When W$_{2}$CSi (P-6m2) is calculated with PET-MAD-S 1.6 (machine-learned potential), the formation energy per atom is -0.1 eV/atom.

When the (110) surface of Rb2ClBr (P4/mmm) (5.8 Å film) is calculated with DFT (r2SCAN) (remark: doubtful: it includes the strain energy of another functional's geometry), the E$_{surf}$ is 0.2 J m⁻².

When TiS$_{3}$ (P2$_{1}$/m) is calculated with HSEsol, the computed E$_{g}$^dir is 1.105 eV. In the lab, it shows a band gap of 1.3 eV.

We ran DFT (PBEsol) on the (110) surface plane of stishovite (SiO$_{2}$) (P4$_{2}$/mnm) (8.9 Å film) and found that its electron affinity (EA) is 4.3 eV. As measured, SiO2 (phase not stated) has an electron affinity of 0.9 eV.

When a (10-10) film of MoC (about 8 Å thick, with As for the outermost C) is calculated with DFT (PBE), the near-Fermi-level density of states (DOS, window half-width ≈ 0.2 eV) is 0.727 states/eV per atom.

When an ultrathin sheet of Ta$_{2}$NiSe$_{5}$ is calculated with DFT (PBE), the cell parameter a is 3.499 Å, the lattice constant b is 15.75 Å, the ⟨d$_{NN}$⟩ is 2.481 Å, the thickness t measured between outermost atomic centres is 4.408 Å and the mean Ni–neighbor distance (4 nearest neighbors) is 2.366 Å.

We ran DFT (PBEsol) on an ultrathin sheet of CdI2-type FeI$_{2}$ (3 layers) and found that its near-Fermi-level density of states (DOS, window half-width ≈ 0.2 eV) is 1.450 states/eV per atom, its spin polarisation of the electronic states near the Fermi level is -100 % and its largest local magnetic moment (spin contribution) is 3.279 μB.

When an ultrathin sheet of WSSe (P-3m1) (2 layers) is calculated with PBE+D3(BJ), the ⟨d$_{NN}$⟩ is 2.455 Å, the thickness t measured between outermost atomic centres is 9.582 Å and the average interlayer spacing is 6.376 Å.

When the (010) surface of InGaAlAs3 (Imm2) (8.3 Å film) is calculated with HSE06@PBE, the electron affinity (EA) is 3.7 eV.

When the rocksalt AgCl(001) surface (13.6 Å film) is calculated with TPSS, the electron affinity (EA) is 4.3 eV. In experiments on AgCl (Fm-3m), the electron affinity is 3 eV.

We ran DFT (r2SCAN) on NaAlF$_{4}$ (Cmcm) and found that its formation energy per atom is -3.6 eV/atom.

We ran DFT (r2SCAN) on the tetragonal HfO$_{2}$(100) surface (7.1 Å film) and found that its ionization potential is 6.1 eV.

When the In$_{2}$GaSb$_{3}$(010) surface (Imm2) (6.8 Å film) is calculated with DFT (r2SCAN), the electron affinity (EA) is 4.5 eV.

We ran PET-OMAD-S (machine-learned potential) on the CdBeSeTe(11-20) surface (P3m1) (10.4 Å film) and found that its E$_{surf}$ is 0.3 J m⁻².

We ran DFT (PBE) on the Na$_{3}$HF$_{2}$(001) surface (C2/m) (19.0 Å film) and found that its electron affinity (EA) is 0.8 eV.

We ran SevenNet-0 (machine-learned potential) on CoCuGa3 (P3m1) and found that its V/N is 14 A^3/atom.